First-principles data

crystal  space group  method  volume [Å³ per atom]
LaSi₂Ta₂  I4/mmm  DFT-r2SCAN  20.0
SnMoSSe3  Pm  r2SCAN+rVV10  23.6